Computed values

LAK on r2SCAN geometries run on F-43m 3C-SiC with 0.926% P occupancy of the C site (4.5×10²⁰ cm⁻³), neutral dopants arranged periodically, fixed undoped r2SCAN cell, without spin-orbit interaction (remark: not checked against measurements) finished: EF − EC = 0.279 eV